Simulation summary

Formula; Symmetry; Case; Theory; Remark; Result
TiW2NbSe8; P-6m2; Ta substituting for W, 1 in 8; r2SCAN+rVV10; -; "lattice constant a 3.394 Å; lattice constant c 25.94 Å; mean distance from the doped site to its 6 nearest neighbours 2.576 Å; change in volume per atom 0.633 %"
nickel(II) orthosilicate spinel; -; point defect Na(Si), 1/8 substitution; DFT-r2SCAN; -; "lattice constant a 8.092 Å; mean distance from the doped site to its 4 nearest neighbours 2.126 Å; change in volume per atom 1.892 %"
CaMo2O4; Imma; V substituting for Mo, 1 in 8; DFT-HSE06; -; "lattice constant a 6.783 Å; lattice constant c 7.358 Å; mean distance from the doped site to its 6 nearest neighbours 2.049 Å; change in volume per atom -0.597 %"
AgCl; R3m; -; DFT-r2SCAN; doubtful; "lattice constant a 4.284 Å; lattice constant c 30.38 Å"
Sc₄GeAs₂Se; No. 10; -; DFT-r2SCAN; -; "lattice constant a 6.711 Å; lattice constant b 3.866 Å; lattice constant c 6.736 Å; β of the conventional cell 109.2 °"
Ga₆N₂PAs₃; No. 1; -; DFT-r2SCAN; -; "lattice constant a 3.713 Å; lattice constant b 6.442 Å; lattice constant c 9.759 Å"
Ti₄MnCu; No. 123; point defect Hf(Ti) (13-fold site), 1/16 substitution; DFT-r2SCAN; -; "lattice constant a 2.991 Å; lattice constant c 10.07 Å; mean distance from the doped site to its 13 nearest neighbours 2.844 Å; change in volume per atom 1.435 %"
La₃TiAlS₇; No. 173; point defect Sn(Al), 1/4 substitution; DFT-r2SCAN; -; "lattice constant a 10.13 Å; lattice constant c 6.308 Å; mean distance from the doped site to its 4 nearest neighbours 2.390 Å; change in volume per atom 0.553 %"
BaHfS₃ (barium hafnium sulfide); No. 63; -; DFT-PBEsol; -; "lattice constant a 4.971 Å; lattice constant b 13.95 Å; lattice constant c 7.331 Å; density 5.384 g/cm³; mean distance to the nearest neighbour 2.625 Å; shortest distance between two atoms 2.491 Å"
Fe (elemental iron); No. 139; point defect Pb(Fe), 1/36 substitution; DFT-PBEsol; doubtful: the cells may be in different spin or electronic states, so their differences needn't come from the stated change; "lattice constant a 2.459 Å; lattice constant c 3.465 Å; change in volume per atom 6.145 %"
CaCoF₅; No. 15; -; DFT-r2SCAN; not the ground state; "lattice constant a 8.966 Å; lattice constant b 6.479 Å; lattice constant c 7.567 Å"
LiCuAl2Se4; I-42m; -; DFT-r2SCAN; -; "lattice constant a 5.516 Å; lattice constant c 11.62 Å"
CsCl-type RhIn; Pm-3m; Cd substituting for Rh, 1 in 16; DFT-r2SCAN; -; "lattice constant a 3.223 Å; mean distance from the doped site to its 8 nearest neighbours 2.880 Å; change in volume per atom 1.750 %"
CrSeBr; -; sheet; DFT-HSE06; -; "lattice constant a 3.616 Å; lattice constant b 5.036 Å; height between the outermost atoms 5.680 Å"
In₆GaPAs₆; No. 1; -; DFT-r2SCAN; -; "lattice constant a 4.257 Å; lattice constant b 4.257 Å; lattice constant c 24.49 Å"
Y₂Ta₂C₃; No. 12; -; DFT-r2SCAN; -; "lattice constant a 11.73 Å; lattice constant b 3.388 Å; lattice constant c 5.785 Å; density 8.783 g/cm³; mean distance to the nearest neighbour 2.244 Å; β of the conventional cell 108.7 °"
ZrNCl (zirconium chloronitride); -; 2D slab; DFT-r2SCAN; -; "lattice constant a 3.542 Å; lattice constant b 4.127 Å; height between the outermost atoms 5.653 Å"
ordered Mg₀.₁₂₅Cd₀.₂₅Zn₀.₆₂₅O; No. 6; -; DFT-HSE06; -; "lattice constant a 5.746 Å; lattice constant b 3.323 Å; lattice constant c 10.83 Å"
Hf₂ZrS₄Se₂; No. 5; -; HSE06+D3; -; "lattice constant a 6.357 Å; lattice constant b 11.00 Å; lattice constant c 6.172 Å; density 5.650 g/cm³; mean distance to the nearest neighbour 2.561 Å; β of the conventional cell 90.87 °"
Ca₂Pt₄ZnSi₃; No. 115; point defect Ag(Pt) (site 2 of 3), 1/16 substitution; DFT-r2SCAN; -; "lattice constant a 4.218 Å; lattice constant c 9.961 Å; mean distance from the doped site to its 4 nearest neighbours 2.561 Å; change in volume per atom 0.658 %"
TiMnO₄; No. 66; -; DFT-r2SCAN; -; "lattice constant a 5.386 Å; lattice constant b 8.627 Å; lattice constant c 5.600 Å"
Mg2C; Fm-3m; Mn substituting for Mg, 1 in 32; DFT-r2SCAN; -; "lattice constant a 5.416 Å; mean distance from the doped site to its 4 nearest neighbours 2.332 Å; change in volume per atom -0.339 %"
Ca₄AsS₂Cl; No. 139; point defect Te(As), 1/4 substitution; DFT-r2SCAN; -; "lattice constant a 5.796 Å; lattice constant c 11.68 Å; mean distance from the doped site to its 6 nearest neighbours 3.002 Å; change in volume per atom 0.687 %"
Sr9YAg4Zn2; Cm; middle pair; DFT-r2SCAN; -; "lattice constant a 15.60 Å; lattice constant b 11.94 Å; lattice constant c 11.94 Å; shortest distance between the two Y atoms 4.154 Å"
Cu2ZnGeTe4; I-42m; Sn substituting for Te, 1 in 16; DFT-r2SCAN; -; "lattice constant a 6.013 Å; lattice constant c 12.03 Å; mean distance from the doped site to its 4 nearest neighbours 2.623 Å; change in volume per atom -0.134 %"
Cr4AuGeC2; P-6m2; -; DFT-r2SCAN; -; "lattice constant a 2.898 Å; lattice constant c 12.46 Å"
MoIr3; P63/mmc; Cr substituting for Mo, 1 in 6; DFT-PBEsol; -; "lattice constant a 5.464 Å; lattice constant c 4.354 Å; mean distance from the doped site to its 12 nearest neighbours 2.695 Å; change in volume per atom -0.944 %"
CaC₆; No. 194; point defect Zr(Ca), 1/8 substitution; DFT-r2SCAN; -; "lattice constant a 4.325 Å; lattice constant c 8.824 Å; mean distance from the doped site to its 12 nearest neighbours 2.541 Å; change in volume per atom -1.343 %"
Bi2Te3-type diindium tritelluride; No. 166; point defect I(Te) (6-fold site), 1/21 substitution; r2SCAN+D3(BJ); doubtful: the cells may differ in a second way, such as a distortion that only some of them made, so their differences needn't come from the stated change; "lattice constant a 4.306 Å; lattice constant c 30.74 Å; change in volume per atom 6.681 %"
enargite-type Cu₃SbS₄; -; point defect Ge(S) (site 3 of 3), 1/16 substitution; DFT-r2SCAN; -; "lattice constant a 7.570 Å; lattice constant b 6.491 Å; lattice constant c 6.370 Å; mean distance from the doped site to its 4 nearest neighbours 2.491 Å; change in volume per atom 1.032 %"
Co₅Cu₂; No. 166; point defect Ag(Cu), dopant: Ag, 12.5%; DFT-PBEsol; -; "lattice constant a 2.477 Å; lattice constant c 42.98 Å; mean distance from the doped site to its 12 nearest neighbours 2.545 Å; change in volume per atom 1.958 %"
NaCl-type magnesium selenide; -; point defect Ir(Mg), 1/16 substitution; DFT-r2SCAN; -; "lattice constant a 5.446 Å; mean distance from the doped site to its 6 nearest neighbours 2.621 Å; change in volume per atom -0.956 %"